* GaAl2Sb2As(100) [Imm2], thickness t = 10.7 Å: r²SCAN γ_surf 0.64 J m⁻²
* NaCl-type lithium hydride(001), thickness t = 16.1 Å: rSCAN γ_surf 0.36 J m⁻²
* intermetallic MoReNi4(100) [C2/m], thickness t = 11.5 Å: PBE γ_surf 2.49 J m⁻²
* NbC [P63/mmc], (10-10) surface, 5.4 Å film: PBE γ_surf 2.38 J m⁻²; vs measured: NbC (Fm-3m): mean surface energy 2.35 J/m²
* silicon(IV) oxide(110) [C2221], thickness t = 8.8 Å: non-SCC DFTB (tight binding) γ_surf 0.69 J m⁻²; vs measured: SiO2 (amorphous): mean surface energy 0.26 J/m² (siloxane (Si-O-Si) surface)
* CdZn2SSe2(010) [Cm], thickness t = 4.1 Å: LDA (remark: doubtful: it includes the strain energy of another functional's geometry) γ_surf 0.49 J m⁻²
* rock-salt CaSe [Fm-3m], (001) surface, 14.7 Å film: LDA (remark: doubtful: it includes the strain energy of another functional's geometry) γ_surf 0.55 J m⁻²
* titanium vanadium silicide TiVSi4 [Amm2], (010) surface, thickness t = 6.9 Å: r²SCAN γ_surf 1.89 J m⁻²
* rutile HfO2 [P42/mnm], (001) surface, 6.4 Å film: SevenNet-l3i5 (machine-learned potential) γ_surf 1.51 J m⁻²
* intermetallic Cs2Rb(010) [Fmmm], thickness t = 7.5 Å: PBE (remark: doubtful: it includes the strain energy of another functional's geometry) γ_surf 0.07 J m⁻²
* B2AsSb [R3m], (11-20) surface, 5.3 Å film: PET-MAD-S 1.6 (machine-learned potential) γ_surf 1.30 J m⁻²
* white tin (elemental tin), (001) surface, thickness t = 4.0 Å: PET-OMat-S (machine-learned potential) γ_surf 0.44 J m⁻²; vs measured: Sn (I41/amd): mean surface energy 0.685 J/m² (solid-vapour, at the melting point)
* intermetallic MoRu(11-20) [P-6m2], thickness t = 12.3 Å: PBEsol γ_surf 2.96 J m⁻²
* RbSbF6 [R-3], (11-20) surface, 15.5 Å film: r²SCAN+D3(BJ)-ATM γ_surf 0.18 J m⁻²
* PbSnSTe [R3m], (11-20) surface, 4.3 Å film: PET-OMat-S (machine-learned potential) γ_surf 0.13 J m⁻²
* cadmium mercury zinc sulfide CdHgZnS3 [P3m1], (11-20) surface, thickness t = 4.0 Å: MACE-MPA-0 (machine-learned potential) γ_surf 0.19 J m⁻²
* vanadium(II) selenide(10-10) [P63/mmc], thickness t = 12.7 Å: PBE (remark: doubtful: it includes the strain energy of another functional's geometry) γ_surf 0.74 J m⁻²
* cobalt nickel selenide CoNiSe4 [P2/m], (110) surface, thickness t = 8.7 Å: PBEsol γ_surf 0.52 J m⁻²
* δ-WN [P-6m2], (11-20) surface, 10.0 Å film: vdW-DF-C09 (remark: doubtful: it includes the strain energy of another functional's geometry) γ_surf 2.50 J m⁻²
* intermetallic PtAg3(111) [Pm-3m], thickness t = 9.3 Å: EAM (force field) γ_surf 1.24 J m⁻²
* FeCoNi [Imm2], (010) surface, 8.8 Å film: MEAM (force field) γ_surf 2.22 J m⁻²
* ordered Ta0.5Nb0.5As0.5P0.5(010) [Imm2], thickness t = 6.8 Å: PBE (remark: doubtful: it includes the strain energy of another functional's geometry) γ_surf 2.40 J m⁻²
* titanium(IV) oxide(11-20) [P6222], thickness t = 9.5 Å: r²SCAN γ_surf 0.70 J m⁻²; vs measured: TiO2 (rutile, P42/mnm): mean surface energy 2.2 J/m² (calorimetry)
* Pb2SeTe [R-3m], (11-20) surface, 4.5 Å film: PET-OMat-S (machine-learned potential) γ_surf 0.17 J m⁻²